Calculated properties

- Al2SiO5 in Cmc21, (100) surface: DFT (r2SCAN) E_surf 1.51 J/m2
- Ga3Bi5 in I4/mmm: r²SCAN+rVV10 average volume per atom 28.0 Å^3/atom
- Be6NP3 in Ia-3, no. 206: diffusion Monte Carlo on cohesion (with LDA's fixed nodes, against r²SCAN) cohesive energy correction ΔE_coh from diffusion quantum Monte Carlo -0.31 eV per atom
- Cu2GaGe in Fm-3m, no. 225: DFT (r2SCAN) average volume per atom 14.3 Å^3/atom